First-principles data

crystal & symmetry & method & result \\
\hline
Br$_6$Hg$_2$RbTl & C2/c & r2SCAN+rVV10 & distance between the nearest mercury and bromine atoms 2.53 angstrom; distance between the nearest rubidium and bromine atoms 3.28 angstrom; distance between the nearest thallium and bromine atoms 3.28 angstrom \\
PtTa$_2$V & Ama2 & r²SCAN & distance between the nearest tantalum and vanadium atoms 2.51 angstrom; Ta–Ta nearest-neighbor distance 2.56 angstrom; distance between the nearest tantalum and platinum atoms 2.79 angstrom \\
ZrNiAuAl & P-3m1 & r²SCAN & distance between the nearest zirconium and nickel atoms 2.53 angstrom; distance between the nearest nickel and aluminum atoms 2.54 angstrom; distance between the nearest gold and aluminum atoms 2.60 angstrom \\
P$_6$ScY$_5$ & C2/m & r²SCAN & distance between the nearest scandium and phosphorus atoms 2.75 angstrom; distance between the nearest yttrium and phosphorus atoms 2.81 angstrom \\